First-principles data

Q: What does DFT-LDA give for elemental silver (Ag)?
A: The average Fermi velocity is 14.12 10⁵ m/s.

Q: What does DFT-LDA give for monoclinic Ta2S5 [C2/m] (remark: doubtful: it includes the strain energy of another functional's geometry)?
A: The ΔEf is -1.03 eV atom⁻¹.

Experiment gives AgCl (Fm-3m) an ionisation energy of 6 eV (photoemission threshold).
Q: What does DFT (PBEsol) give for the (001) face of rock-salt silver(I) chloride [Fm-3m] (t_film = 21.8 Å)?
A: The VBM depth below vacuum is 5.34 eV.

Experimentally, undoped BN (hexagonal, P63/mmc) has a band gap of 5.97 eV (single crystal).
Task: estimate the PBE+D3(BJ)+U result for a Ge substitutional on B (Ge_B) in w-boron nitride [P6_3mc] (1-in-18 replacement).
Answer: calculated largest gap near EF 4.801 eV and calculated E_LUMO − E_HOMO 0.000 eV

Task: estimate the MACE-MPA-0 (machine-learned potential) result for monoclinic Ga4Al2Tl6S3Se9 [Cm] (remark: doubtful: it includes the strain energy of another functional's geometry).
Answer: ΔEf -0.34 eV atom⁻¹

Task: estimate the r²SCAN+D3(BJ) result for the (110) face of chalcopyrite SnBeP2 (t_film = 9.5 Å).
Answer: CBM depth below vacuum 4.72 eV

Q: What does DFT (PBE) give for monoclinic Mo4Nb3 [C2/m]?
A: The volume is 16.7 Å3/atom.

Q: What does DFT (PBE) give for a two-dimensional (2D) nanosheet of Bi2Sb2Se2STe3?
A: The nearest-neighbor distance averaged over all atoms is 2.876 Å, the geometric thickness (center to center of the outermost atoms) is 7.344 Å, the lattice constant a is 4.238 Å, the unit cell dimension b is 7.341 Å, the average distance d_avg from Se to the 3 nearest atoms is 2.966 Å and the average distance d_avg from S to the 3 nearest atoms is 2.738 Å.